Calculated properties

Compound & Symmetry & System & Functional & Distance from the Co atom to its nearest neighbour, Se (charge 0) [Å] & Displacement of the Co atom from the lattice site (charge 0) [Å] & Distance from the Co atom to its nearest neighbour, Se (charge -1) [Å] & Displacement of the Co atom from the lattice site (charge -1) [Å] \\
\hline
MgZn7Se8 & F-43m & Co on Zn's site, an ordered alloy, on the 4b site with 4 Se neighbours at a mean 2.47 Å & r²SCAN & 2.44 & 0.02 & 2.41 & 0.11 \\